Calculated properties

According to r²SCAN, TlCuO2 [#63] has a formation energy per atom of -0.67 eV atom⁻¹. At the r²SCAN level, Lu2GeMoO8 [#82] shows a formation energy per atom of -2.87 eV atom⁻¹. At the HSE06 level, Li2LuYTe4 [#166] shows a formation energy per atom of -1.48 eV atom⁻¹. According to r2SCAN+U, Y2MnFeO7 [#74] has a formation energy per atom of -2.73 eV atom⁻¹. At the r²SCAN level, elpasolite K2NaCoF6 shows a formation energy per atom of -2.80 eV atom⁻¹. At the HSE06+D3 level, MgH2SO4F2 [Pnma] shows a formation energy per atom of -1.94 eV atom⁻¹. According to r2SCAN+rVV10, CsAuBr3 [#140] has a formation energy per atom of -1.02 eV atom⁻¹. According to r²SCAN, Yb2Al3Sn3 [Pmmm] has a formation energy per atom of -0.36 eV atom⁻¹. At the r²SCAN level, Na7LiGe2O8 [#2] shows a formation energy per atom of -1.90 eV atom⁻¹. According to r²SCAN, LiLuGeO4 [#82] has a formation energy per atom of -2.57 eV atom⁻¹. At the PBE level, Ba3Dy4O9 [#155] shows a formation energy per atom of -3.17 eV atom⁻¹. At the r²SCAN level, LiMoSe2 [#216] shows a formation energy per atom of -0.87 eV atom⁻¹. According to r²SCAN, Eu2InN [#166] has a formation energy per atom of -0.83 eV atom⁻¹. According to r2SCAN+U+rVV10, AgFe2Cl7 [#15] has a formation energy per atom of -0.92 eV atom⁻¹. According to r²SCAN, WOsSi3 [#107] (NSP calculation) has a formation energy per atom of -0.17 eV atom⁻¹. According to PBEsol, Ag2AuIn6 [#139] has a formation energy per atom of -0.11 eV atom⁻¹.